DFT (PBEsol) run on SrCu2Se2 (I4/mmm) finished: second-order elastic constant C33 = 117.4 GPa, second-order elastic constant C44 = 14.75 GPa, νH = 0.346, polycrystalline longitudinal sound velocity = 3.968 km s⁻¹, transverse elastic wave velocity in the polycrystal = 1.927 km s⁻¹, Debye temperature derived from elastic moduli = 239.7 K
DFT (PBEsol) run on TiRhNiAl (P4mm) finished: wavenumber of the lowest-lying optical phonon at the Brillouin zone centre (negative if imaginary) = 127.1 cm^-1